Calculated properties

compound & symmetry & case & theory & remark & average DOS within approximately ±0.2 eV of the Fermi level [states/eV per atom] & spin polarisation in the vicinity of the Fermi level [%] & maximum local spin moment [μ_B] \\
\hline
Co3FeNi2 & C2/m & (100) facet, 10.4 Å thick film & HSE & doubtful: the run may have ended in a false, metastable or unconverged electronic or spin state & 0.297 & -25.70 & 3.140 \\